Calculations on the intermediate in the aqueous cleavage of the Si-Cl bond of SiH(SiH3)2-Cl (a cluster model of silicon after a halogen's etch) by F⁻ (3 further explicit waters, etchant at 1 mol/L, associative path; at this point: adduct) with B3LYP-D4/C-PCM yield a Si–Cl_LG distance (LG: leaving group) of 2.790 Å, a new Si–F bond length of 1.707 Å and an angle of the new bond relative to the bond to the leaving group of 178 deg. With ωB97X-D3(BJ), we obtain for the ligand redistribution AlCl3(g) + SiH2I2(g) → AlCl2I(g) + SiH2ClI(g) a r_Si–Cl (new bond in product 2) of 2.04 Å, a MBO of the newly formed Si–Cl bond in product 2 of 1.18 and a q(Si) (Hirshfeld, second product) of 0.30 e. Calculations on the second transition state in the aqueous cleavage of the Si-Cl bond of SiH2(SiH3)-Cl (a cluster model of silicon after a halogen's etch) by acid hydrolysis with H3O⁺ (3 further explicit waters, etchant at 1 mol/L, associative path; at this point: Si-Cl breaks and H transfer) with B3LYP-D4/C-PCM yield a Si–Cl_LG distance (LG: leaving group) of 2.888 Å and an imaginary frequency (absolute value) of 538 cm⁻¹. Calculations on the reactant-complex minimum on the gas-phase potential energy surface for WCl5 + cyclo[NHSiH2NHSiH2] → W(NHSiH2NHSiH2Cl)Cl4 (doublet; second reactant: a molecular model of a silazane ring of two Si; surface modeled: silicon nitride) with ωB97X-D3(BJ) yield a Si–Cl separation for the bond created by the reaction of 3.26 Å and a MBO of the Si–Cl bond that forms in the reaction of 0.05. With ωB97X-D3(BJ), we obtain for gaseous SiCl3(OSiH3) (name: trichloro(siloxy)silane) a center-to-ligand Si-Cl separation of 2.026 Å, a center-to-ligand Si-O separation of 1.602 Å, a smallest Cl-Si-Cl angle (at the central atom) of 108 degrees, a largest Cl-Si-Cl angle (at the central atom) of 109 degrees, a smallest Cl-Si-O angle (at the central atom) of 109 degrees and a largest Cl-Si-O angle (at the central atom) of 110 degrees. With ωB97X-D3(BJ), we obtain for gaseous SiCl2Br (name: bromodichlorosilyl radical) a center-to-ligand Si-Cl separation of 2.040 Å, a d(Si–Br) of 2.202 Å, a Br-Si-Cl bond angle of 110 deg and a Cl–Si–Cl interatomic angle of 109 deg. With ωB97X-D3(BJ), we obtain for gaseous SiClBr2I⁺ (doublet, cation of: dibromochloroiodosilane) a d(Si–Cl) of 1.977 Å, a smallest silicon–bromine internuclear separation (central atom to ligand) of 2.128 Å, a longest centre–ligand distance r_max(Si–Br) of 2.204 Å, a d(Si–I) of 2.471 Å, a Br–Si–Br interatomic angle of 115 deg and a θ_min(Br–Si–Cl) of 114 deg. With ωB97X-D3(BJ), we obtain for the transition state of the gas-phase reaction SiCl3(CH2CH2CH3) + Si(CH3)(OSiH3)3 → SiCl2(CH3)(CH2CH2CH3) + SiCl(OSiH3)3 (singlet path; second reactant: a molecular model of a methyl; surface modeled: a low-k organosilicate) an interatomic distance R(Si-Cl) of the cleaving bond of 2.51 Å, a Mayer bond order (MBO) of the Si–Cl bond being broken of 0.51, an interatomic distance R(Si-C) of the cleaving bond of 2.07 Å, a Mayer bond order (MBO) of the Si–C bond being broken of 0.60, a bond-forming Si···C distance of 2.02 Å and a Mayer bond order between the bond-forming Si and C atoms of 0.75. With ωB97X-D3(BJ), we obtain for the reactant complex of the gas-phase oxidative addition RhCp(CO) + SiH2Cl2 → Rh(SiH2Cl)CpCl(CO) (singlet spin state) a length of the Si–Cl bond that is cleaved in the reaction of 2.08 Å, a Mayer bond order (MBO) of the Si–Cl bond cleaved during the reaction of 1.00, a Rh–Si separation for the bond created by the reaction of 3.16 Å, a MBO of the Rh–Si bond that forms in the reaction of 0.10, a Rh–Cl separation for the bond created by the reaction of 2.42 Å and a MBO of the Rh–Cl bond that forms in the reaction of 0.39. With B3LYP-D4/C-PCM, we obtain for the second transition state in the aqueous cleavage of the Si-Cl bond of Si(OSiH3)2(OH)-Cl (a cluster model of SiO2 with leftover Cl) by acid hydrolysis with H3O⁺ (3 further explicit waters, etchant at 1 mol/L, associative path; at this point: Si-Cl breaks and H transfer) a Si–Cl_LG distance (LG: leaving group) of 2.609 Å and an imaginary frequency (absolute value) of 124 cm⁻¹. Calculations on the reactant complex of the gas-phase ligand exchange PtCl2(CO)2 + SiH2I2 → PtClI(CO)2 + SiH2ClI (singlet) with ωB97X-D3(BJ) yield a Si–Cl separation for the bond created by the reaction of 4.06 Å and a MBO of the Si–Cl bond that forms in the reaction of 0.00. With ωB97X-D3(BJ), we obtain for the transition state of the gas-phase silylation GeCl4 + Si2H6 → GeCl3SiH3 + SiH3Cl (singlet path) a bond-forming Si···Cl distance of 2.51 Å and a Mayer bond order between the bond-forming Si and Cl atoms of 0.47. Calculations on the transition state for gas-phase ligand exchange between InCl3 and Si2H6 to give InHCl2 and SiH3SiH2Cl (singlet pathway) with ωB97X-D3(BJ) yield a bond-forming Si···Cl distance of 2.43 Å and a Mayer bond order between the bond-forming Si and Cl atoms of 0.58. With B3LYP-D4/C-PCM, we obtain for the intermediate in the aqueous cleavage of the Si-Cl bond of Si(OSiH3)3-Cl (a cluster model of SiO2 with leftover Cl) by F⁻ (3 further explicit waters, etchant at 1 mol/L, associative path; at this point: adduct) a Si–Cl_LG distance (LG: leaving group) of 2.408 Å, a new Si–F bond length of 1.728 Å and an angle of the new bond relative to the bond to the leaving group of 179 deg. Calculations on the reactant complex of the gas-phase reaction HfCl4 + Si(CH3)(OSiH3)3 → Hf(CH3)Cl3 + SiCl(OSiH3)3 (singlet; second reactant: a molecular model of a methyl; surface modeled: a low-k organosilicate) with ωB97X-D3(BJ) yield a Si–Cl separation for the bond created by the reaction of 3.41 Å and a MBO of the Si–Cl bond that forms in the reaction of 0.04. Calculations on gaseous SiCl2(NMe2)2 (name: dichlorobis(dimethylamino)silane) with ωB97X-D3(BJ) yield a center-to-ligand Si-Cl separation of 2.058 Å, a center-to-ligand Si-N separation of 1.693 Å, a Cl–Si–Cl interatomic angle of 105 deg, a θ_min(Cl–Si–N) of 108 deg, a maximum Cl–Si–N valence angle of 113 deg and a N–Si–N interatomic angle of 110 deg. Calculations on gaseous SiCl2(OH)2⁺ (doublet, cation of: dichlorodihydroxysilane) with ωB97X-D3(BJ) yield a center-to-ligand Si-Cl separation of 2.086 Å, a center-to-ligand Si-O separation of 1.579 Å, a Cl–Si–Cl interatomic angle of 79 deg, a θ_min(Cl–Si–O) of 112 deg, a maximum Cl–Si–O valence angle of 116 deg and an O–Si–O interatomic angle of 117 deg. Calculations on the transition state of the gas-phase protolysis SiCl4 + HI → SiCl3I + HCl (singlet path) with ωB97X-D3(BJ) yield an interatomic distance R(Si-Cl) of the cleaving bond of 2.31 Å, a Mayer bond order (MBO) of the Si–Cl bond being broken of 0.70, an interatomic distance R(H-I) of the cleaving bond of 2.01 Å, a Mayer bond order (MBO) of the H–I bond being broken of 0.35, a bond-forming Si···I distance of 2.73 Å and a Mayer bond order between the bond-forming Si and I atoms of 0.73. Calculations on gaseous SiCl(NMe2)3⁺ (doublet, cation of: chlorotris(dimethylamino)silane) with ωB97X-D3(BJ) yield a d(Si–Cl) of 2.021 Å, a smallest silicon–nitrogen internuclear separation (central atom to ligand) of 1.670 Å, a longest centre–ligand distance r_max(Si–N) of 1.747 Å, a θ_min(Cl–Si–N) of 109 deg, a maximum Cl–Si–N valence angle of 117 deg and a minimum N-Si-N angle of 97 deg. Calculations on the activated complex of the gas-phase reaction in which Si2H6 silylates VOCl3 to yield VO(SiH3)Cl2 and SiH3Cl (singlet pathway) with ωB97X-D3(BJ) yield a bond-forming Si···Cl distance of 2.31 Å and a Mayer bond order between the bond-forming Si and Cl atoms of 0.66. With B3LYP-D4/C-PCM, we obtain for the first intermediate in the aqueous cleavage of the Si-Cl bond of SiCl3-Cl by water (3 further explicit waters, in pure water, associative path; at this point: adduct) a Si–Cl_LG distance (LG: leaving group) of 2.108 Å, a new Si–O bond length of 1.816 Å and an angle of the new bond relative to the bond to the leaving group of 87 deg. Calculations on the reactant complex of the gas-phase reaction SiCl3(CH2CH2CH3) + SiF(OH)(OSiH3)2 → SiCl2(CH2CH2CH3)(OSiF(OSiH3)2) + HCl (singlet; second reactant: a molecular model of a silanol beside a fluoride; surface modeled: silica) with ωB97X-D3(BJ) yield a length of the Si–Cl bond that is cleaved in the reaction of 2.05 Å, a Mayer bond order (MBO) of the Si–Cl bond cleaved during the reaction of 1.16, a length of the H–O bond that is cleaved in the reaction of 0.96 Å, a Mayer bond order (MBO) of the H–O bond cleaved during the reaction of 0.92, a Si–O separation for the bond created by the reaction of 3.56 Å and a MBO of the Si–O bond that forms in the reaction of 0.02. Calculations on gaseous SiCl2(NMe2)⁺ (singlet, cation of: dichloro(dimethylamido)silicon) with ωB97X-D3(BJ) yield a center-to-ligand Si-Cl separation of 1.959 Å, a d(Si–N) of 1.632 Å, a Cl–Si–Cl interatomic angle of 118 deg and a Cl-Si-N bond angle of 121 deg. Calculations on the second transition state in the aqueous cleavage of the Si-Cl bond of Si(OSiH3)2(OH)-Cl (a cluster model of SiO2 with leftover Cl) by F⁻ (3 further explicit waters, etchant at 1 mol/L, associative path; at this point: Si-Cl breaks) with B3LYP-D4/C-PCM yield a Si–Cl_LG distance (LG: leaving group) of 2.564 Å and an imaginary frequency (absolute value) of 69 cm⁻¹. Calculations on the transition state of the gas-phase silylation SiCl(CH3)3 + Si2H6 → CH3Si(CH3)2SiH3 + SiH3Cl (singlet path) with ωB97X-D3(BJ) yield a bond-forming Si···Cl distance of 2.43 Å and a Mayer bond order between the bond-forming Si and Cl atoms of 0.53. With ωB97X-D3(BJ), we obtain for the transition state for gas-phase ligand exchange between MoCl5 and SiH2I2 to give MoCl4I and SiH2ClI (on the doublet potential energy surface) a bond-forming Si···Cl distance of 2.29 Å and a Mayer bond order between the bond-forming Si and Cl atoms of 0.71. Calculations on the gas-phase TS connecting the reactants HfCl4 and cyclo[CH2SiH2CH2SiH2] with the product Hf(CH2SiH2CH2SiH2Cl)Cl3 (singlet path; second reactant: a molecular model of a carbosilane ring of two Si; surface modeled: a low-k organosilicate) with ωB97X-D3(BJ) (remark: another of the model's groups binds in the highest saddle, which may lie too low) yield a bond-forming Si···Cl distance of 2.31 Å and a Mayer bond order between the bond-forming Si and Cl atoms of 0.70. With ωB97X-D3(BJ), we obtain for the transition state for gas-phase ligand exchange between Al(CH3)2Cl and Si2H6 to give AlH(CH3)2 and SiH3SiH2Cl (singlet pathway) a bond-forming Si···Cl distance of 2.33 Å and a Mayer bond order between the bond-forming Si and Cl atoms of 0.64. Calculations on the transition state of the gas-phase abstraction SiCl4 + H → SiCl3 + HCl (doublet path) with ωB97X-D3(BJ) yield an interatomic distance R(Si-Cl) of the cleaving bond of 2.29 Å, a Mayer bond order (MBO) of the Si–Cl bond being broken of 0.79, a bond-forming H···Cl distance of 1.49 Å and a Mayer bond order between the bond-forming H and Cl atoms of 0.53. With ωB97X-D3(BJ), we obtain for the gas-phase adduct of RhCl(PF3) with SiH2Cl2 preceding oxidative addition to form Rh(SiH2Cl)Cl2(PF3) (spin triplet) a length of the Si–Cl bond that is cleaved in the reaction of 2.02 Å, a Mayer bond order (MBO) of the Si–Cl bond cleaved during the reaction of 1.24, a Rh–Si separation for the bond created by the reaction of 2.30 Å, a MBO of the Rh–Si bond that forms in the reaction of 0.71, a Rh–Cl separation for the bond created by the reaction of 3.80 Å and a MBO of the Rh–Cl bond that forms in the reaction of 0.02. With ωB97X-D3(BJ), we obtain for the gas-phase ligand exchange SiH2Cl2 + Al(CH3)3 → SiH2ClCH3 + Al(CH3)2Cl a distance between the Si and Cl atoms of the reacting bond in the first reactant of 2.04 Å, a MBO of the reacting Si–Cl bond in reactant 1 of 1.18, a Si Hirshfeld charge (first reactant) of 0.35 e, a r(Al-C) for the reacting bond of reactant 2 of 1.96 Å, a Mayer bond index for the Al-C bond that reacts in the second reactant of 1.05 and a net atomic charge of Al in the second reactant from Hirshfeld analysis of 0.59 e. With ωB97X-D3(BJ), we obtain for the transition state for gas-phase ligand exchange between SiCl4 and AlH3 to give SiHCl3 and AlH2Cl (step 1 of the 2-step path with 2S+1 = 1) a length of the Si–Cl bond that is cleaved in the reaction of 2.11 Å, a Mayer bond order (MBO) of the Si–Cl bond cleaved during the reaction of 0.95, a length of the Al–H bond that is cleaved in the reaction of 1.61 Å, a Mayer bond order (MBO) of the Al–H bond cleaved during the reaction of 0.70, a Si–H separation for the bond created by the reaction of 2.10 Å and a MBO of the Si–H bond that forms in the reaction of 0.23.